DFT results

In experiments on undoped ZnTa2O6 (Pbcn), the band gap is 4.36 eV.
Task: estimate the mBJ result for the Ge_{Zn} defect in ZnTa2O6 (P42/mnm) (1 out of 4).
Answer: computed widest DOS gap near the Fermi level EF 1.782 eV and computed energy of the lowest unoccupied state relative to the highest occupied state 1.782 eV

Experiment gives undoped SrHfO3 (cubic perovskite, Pm-3m) a band gap of 6.1 eV.
Task: estimate the r²SCAN result for the Cd_{Sr} defect in tetragonal SrHfO3 (1 out of 8).
Answer: computed widest DOS gap near the Fermi level EF 4.051 eV

When undoped BaO (rocksalt, Fm-3m) is measured, the band gap is 4.0 eV.
Task: estimate the HSE result for Br substituting for O in NiAs-type BaO (P63/mmc) (6.25% Br).
Answer: computed widest DOS gap near the Fermi level EF 3.713 eV and computed energy of the lowest unoccupied state relative to the highest occupied state 0.000 eV

Q: What does v2-sregTM give for the Ni_{Li} defect in a sheet of LiH2N (x_Ni = 8.33%) (remark: doubtful)?
A: The computed widest DOS gap near the Fermi level EF is 1.351 eV.